When V3Se4(0001) surface in #176 (film thickness 5.0 Å) is calculated with PBEsol+DMFT, the largest screened d-shell local moment in the paramagnetic phase is 0.935 μ_B, the highest instantaneous on-site magnetic moment of the d electrons is 2.048 μ_B and the quasiparticle mass renormalization is 1.839.

When a neutral vacant Cr site (Va(Cr)) in Cr2W3N5 in #187 (simulation box of 40 atoms) is calculated with PBEsol+DMFT (remark: doubtful: the result may owe much to the strain of another method's geometry), the largest screened d-shell local moment in the paramagnetic phase is 2.520 μ_B and the highest instantaneous on-site magnetic moment of the d electrons is 2.941 μ_B.

When Zn2Ni2Co4C in #123 is calculated with PBEsol+DMFT, the largest screened d-shell local moment in the paramagnetic phase is 1.189 μ_B, the highest instantaneous on-site magnetic moment of the d electrons is 1.679 μ_B and the quasiparticle mass renormalization is 3.146.

We ran PBEsol+DMFT on SrB2MnO6 in #148 and found that its largest screened d-shell local moment in the paramagnetic phase is 2.985 μ_B and its highest instantaneous on-site magnetic moment of the d electrons is 3.178 μ_B.

When a thin (0001)-oriented layer of MnCr2 (~12 Å thick ({111} of the parent cubic lattice), outermost Cr replaced by Mo) is calculated with PBEsol+DMFT, the largest screened d-shell local moment in the paramagnetic phase is 0.735 μ_B, the highest instantaneous on-site magnetic moment of the d electrons is 2.108 μ_B and the quasiparticle mass renormalization is 1.439.

We ran PBEsol+DMFT on substitutional W on the vanadium site (W(V)) in 1T-vanadium(IV) sulfide (1/9 substitution) and found that its largest screened d-shell local moment in the paramagnetic phase is 0.342 μ_B and its highest instantaneous on-site magnetic moment of the d electrons is 1.837 μ_B.

We ran PBEsol+DMFT on substitutional Al on the Cu site (Al(Cu)) in CuBa2O3 in #71 (1/5 substitution) (remark: doubtful: the run may have ended in a false, metastable or unconverged electronic or spin state) and found that its largest screened d-shell local moment in the paramagnetic phase is 0.021 μ_B and its highest instantaneous on-site magnetic moment of the d electrons is 0.323 μ_B.

When InNi3 in #194 is calculated with PBEsol+DMFT, the largest screened d-shell local moment in the paramagnetic phase is 0.177 μ_B, the highest instantaneous on-site magnetic moment of the d electrons is 1.001 μ_B and the quasiparticle mass renormalization is 1.840.

We ran PBEsol+DMFT on Zr5NiSb3 in P63/mcm and found that its largest screened d-shell local moment in the paramagnetic phase is 0.084 μ_B and its highest instantaneous on-site magnetic moment of the d electrons is 1.065 μ_B.

We ran PBEsol+DMFT on manganese dibromide (MnBr2) in #186 and found that its largest screened d-shell local moment in the paramagnetic phase is 4.870 μ_B and its highest instantaneous on-site magnetic moment of the d electrons is 4.883 μ_B.

We ran PBEsol+DMFT on Zn substituting for Si (site 2 of 3) in La2VPt3Si4 in P-4m2 (1 in 16) and found that its largest screened d-shell local moment in the paramagnetic phase is 1.582 μ_B and its highest instantaneous on-site magnetic moment of the d electrons is 2.420 μ_B.

We ran PBEsol+DMFT on a neutral vacant Cr site (Va(Cr)) in CrAsSe in #29 (simulation box of 24 atoms) and found that its largest screened d-shell local moment in the paramagnetic phase is 3.391 μ_B and its highest instantaneous on-site magnetic moment of the d electrons is 3.597 μ_B.

We ran PBEsol+DMFT on Fe2CoNi in P-6m2 and found that its largest screened d-shell local moment in the paramagnetic phase is 1.320 μ_B and its highest instantaneous on-site magnetic moment of the d electrons is 2.180 μ_B.

When substitutional Be on the Cu site (Be(Cu)) in copper(II) aluminate spinel (1/4 substitution) is calculated with PBEsol+DMFT, the largest screened d-shell local moment in the paramagnetic phase is 0.955 μ_B and the highest instantaneous on-site magnetic moment of the d electrons is 0.979 μ_B.

When the (11-20) surface of PdAu2 in R-3m (4.3 Å film) is calculated with PBEsol+DMFT, the largest screened d-shell local moment in the paramagnetic phase is 0.096 μ_B, the highest instantaneous on-site magnetic moment of the d electrons is 0.647 μ_B and the quasiparticle mass renormalization is 1.067.

When the (110) surface of HfFeRhAl in F-43m (4.3 Å film) is calculated with PBEsol+DMFT, the largest screened d-shell local moment in the paramagnetic phase is 1.022 μ_B, the highest instantaneous on-site magnetic moment of the d electrons is 1.955 μ_B and the quasiparticle mass renormalization is 2.023.